InSr2 (space group P63/mmc) by r2SCAN -> volume 38.2 Å³/atom
CCl2Ti2 (space group R-3m) by r2SCAN+rVV10 -> volume 15.4 Å³/atom